An ultrathin sheet of gallium telluride (+3% uniaxial strain in its plane, at right angles to a shortest lattice vector) was studied in GGA-PBE, where its ionization potential equals 5.26 eV.
A sheet of Ge2PtS3Se3 (+1% biaxial strain in its plane) was studied in HSE06@PBE (remark: doubtful), where its ionization potential equals 6.08 eV.
Within HSE, an ultrathin sheet of SbScSe2Te (remark: doubtful) is found to have an ionization potential of 4.96 eV.
Within PW91, an ultrathin sheet of SnTi2ZrS8 (+4% biaxial strain in its plane) is found to have an ionization potential of 6.48 eV.
Within HSE, an ultrathin sheet of GST124 (remark: doubtful) is found to have an ionization potential of 4.70 eV.
An ultrathin sheet of BiSbTe3 was studied in HSE06@PBE, where its ionization potential equals 5.27 eV.
Within LDA, an ultrathin sheet of lead(II) oxide is found to have an ionization potential of 5.02 eV.
Within LDA, an ultrathin sheet of SnSeS (+1.5% biaxial strain in its plane) is found to have an ionization potential of 6.44 eV.
Within RPBE, an ultrathin sheet of ScAsSe2Te (remark: doubtful) is found to have an ionization potential of 5.11 eV.
Within HSE, a sheet of ZrTiSn2S8 (-3% biaxial strain in its plane) is found to have an ionization potential of 6.80 eV.
Within HSE, an ultrathin sheet of ordered SnS1.5Se0.5 (remark: doubtful) is found to have an ionization potential of 6.78 eV.
Within GGA-PBE, a sheet of Cr2F3Cl3 (+2.4% uniaxial strain in its plane, at right angles to a shortest lattice vector, other dimensions held) (remark: doubtful) is found to have an ionization potential of 6.34 eV.